First-principles data

4H-SiC (P63mc), interstitial N next to interstitial N, 4H polytype, charge 0, C1 symmetry, local vibrational mode: the 2nd highest of 5 found about its light atoms, shared by the defect's N and N
functional: RPBE at r2SCAN's lattice
harmonic frequency ω: 1228 cm^-1

bare silicon (001) surface with a 2×1 reconstruction, band of the Si-H stretch of SiH bonded to three Si (one mode per cell) at the reacting site after the step SnH4(g) → SnH3* + H* (at the two atoms of one dimer (bare Si and bare Si)), in-plane cell area of 2.4 nm²
functional: DFT-PBEsol
remark: not checked against measurements; the product may have lower forms
integrated IR absorption intensity per cell, polarised along the surface normal: 7.2 km/mol

NiCp(NO) adsorbed on Si-terminated NiSi2(111)
functional: detailed balance with unit sticking on rev-vdW-DF2
remark: this method missed its lab check on binding energies
log10(kd/s⁻¹) for desorption at 200 °C: 1.3
log10(kd/s⁻¹) for desorption at 300 °C: 4.1
log10(kd/s⁻¹) for desorption at 400 °C: 6.0

amorphous Si3N4 with surface densities of 4.3 NH2 and 4.3 NH per nm², reaction [CHO2]* + MoCl5 → Cl* + [CHO2]MoCl4 at a full inhibitor layer of HCOOH (bound by HCOOH + NH2* → CHO2* + NH3; 4.3 per nm²), 1.16 nm² periodic slab, gas held at 10 Pa
functional: transition-state theory on optB88-vdW//r2SCAN+rVV10
remark: not checked against measurements; its edge-sharing tetrahedra may be unusually reactive; one patch of a glass that a learned potential made; the slab has a lower form; with estimated vibrations
log10(k/s⁻¹) from the adsorbed state at 400 °C: -3.5

single gas-phase pair of neutral Cr and Ru atoms, lowest electronic state found, unrestricted calculation
functional: scalar-relativistic r2SCAN
number of excess majority-spin electrons at a distance of 0.25 Å: 0.00
number of excess majority-spin electrons at a distance of 0.3 Å: 0.00
number of excess majority-spin electrons at a distance of 0.35 Å: 0.00
number of excess majority-spin electrons at a distance of 0.4 Å: 0.00
number of excess majority-spin electrons at a distance of 0.45 Å: 0.00
number of excess majority-spin electrons at a distance of 0.5 Å: 2

aluminum and tantalum co-doped ZrO2, antipolar orthorhombic phase (Pbca), at 6.25% and 6.25% of cation sites, respectively, fully relaxed, single Zr28Al2Ta2O64 SQS
functional: r2SCAN+rVV10
effective coordination number of oxygen: 3.4
mean bond length at O sites: 2.124 Å

otherwise H-covered Si(110), reaction Ge2H6(g) → GeH3* + GeH3* (dissociative adsorption; GeH3 goes to the Si atom and GeH3 to the Ge atom) at two bonded surface atoms (bare Si and bare Ge), 1.25 nm² cell
functional: r2SCAN+rVV10
ZPE correction to the activation barrier, relative to the adsorbed state: -0.06 eV
ZPE correction to the transition state energy, referenced to the separated reactants: -0.04 eV
zero-point vibrational contribution to ΔE_ads in the pre-reaction state: 0.01 eV

In-Ga-Zn oxide (amorphous, 5:1:3 metal atomic ratio), In atom (bonded to 6 O at 2.07 to 2.30 Å), pristine structure from quench run 2
functional: HSE06 on r2SCAN geometries
remark: such values missed their lab check, which had only other elements; a learned potential made the glass
¹¹⁵In NQCC (C_Q): -218 MHz

the (11-26) twin boundary in WC-type TaN
functional: DFT-r2SCAN
nearest-neighbor N-N distance (shortest): 2.60 Å
minimum N-Ta internuclear distance: 2.04 Å
nearest-neighbor Ta-Ta distance (shortest): 2.79 Å

clean Mo(110) vs. a-Si3N4 bearing 4.3 NH2/nm² and 4.3 NH/nm², initial uptake of Mo(CO)6 after the inhibitor trimethoxy(phenyl)silane (100 Pa; a full layer wherever it stays), P_prec = 10 Pa
functional: transition-state theory on rev-vdW-DF2//r2SCAN+rVV10 (no better than guessing on published processes)
remark: this method missed its lab check on sticking probabilities; first steps on ideal surfaces, not a film's selectivity; one patch of a glass that a learned potential made; the slab has a lower form; this approach missed its lab check on selectivity; uptake on Mo(110) is rough
log10 of the Mo(110)/Si3N4 uptake rate ratio at 150 °C: 13.2
log10 of the Mo(110)/Si3N4 uptake rate ratio at 250 °C: 11.5
log10 of the Mo(110)/Si3N4 uptake rate ratio at 350 °C: 10.3

BaCu2As2 (I4/mmm, #139), relaxed using the r2SCAN functional
functional: HSE06 + Boltzmann transport with a constant mean free path
remark: the same calculation in r2SCAN missed its lab check
nH(295 K) from the magnitude of the mean Hall coefficient: 4.93 ×10²² cm⁻³
ratio of Hall mobility to mean free path (in nm) at 295 K: 0.770 cm² V⁻¹ s⁻¹

NH2/NH3-terminated AlN(0001), with NH2 on 3/4 and NH3 on 1/4 of the topmost Al atoms, reaction N-H* + Ru(PhEt)(Et-chd) → N-Ru(Et-chd)(PhEt·H)* (Ru(PhEt)(Et-chd) = (1-ethyl-1,4-cyclohexadiene)(ethylbenzene)ruthenium), 1.00 nm² periodic slab, gas held at 10 Pa
functional: transition-state theory on HSE06-D3(BJ)//r2SCAN+rVV10
remark: r2SCAN+rVV10 missed its lab check on sticking probabilities; a lower path may exist; crowded by its periodic images; the polar slab has an unscreened field; with estimated vibrations
log10(k/s⁻¹) from the adsorbed state at 250 °C: -20.4

α-cristobalite SiO2(101) with 4.9 Si-H per nm², O atom (in OH; bonded to H, and to Si of the surface) of reacted atomic O (turned into OH (with H from the slab, on Si)), surface coverage 0.61 nm⁻²
functional: PBEsol ΔSCF on r2SCAN+rVV10 geometries
remark: not checked against measurements; other products may be lower
XPS chemical shift of O 1s vs. O bonded to 2 H in H2O(g): -1.38 eV

cyclo[CH(CH2CH3)CH2CH2CH2CH2CH2]* → cyclo[C(CH2CH3)CH2CH2CH2CH2CH2]* + H* on Ru(10-15)
functional: harmonic transition-state theory on rev-vdW-DF2
remark: this method missed its lab check on barriers
log10(k1/s⁻¹), forward step, T = 200 °C: 7.7
log10(k1/s⁻¹), forward step, T = 300 °C: 8.5
log10(k1/s⁻¹), forward step, T = 400 °C: 9.1
log₁₀(k_−1/s⁻¹), reverse step, per site with θ = 1 for each reacting adsorbate, T = 300 °C: 5.3
base-10 logarithm of the reactive sticking coefficient at 300 °C: 0.0

gas-phase dissociative electron attachment e⁻ + tBu-dad → (CH3)2CNCHCHNC(CH3)3 + CH3⁻, parent molecule: 1,4-di-tert-butyl-1,4-diazabutadiene
functional: B2GP-PLYP-D3(BJ)//ωB97X-D3(BJ)
remark: not checked against measurements; spin-contaminated
0 K thermochemical limit for the reaction: 2.93 eV

SiI2⁻ formation by electron attachment to gas-phase SiI3 with loss of a neutral iodine atom
functional: B2GP-PLYP-D3(BJ)//ωB97X-D3(BJ)
remark: not checked against measurements
0 K thermochemical limit for the reaction: -0.11 eV